DFT results

formula, symmetry, theory, DOS at E_F [per eV per atom]
YCoCuSi2, I-4m2, r2SCAN, 0.32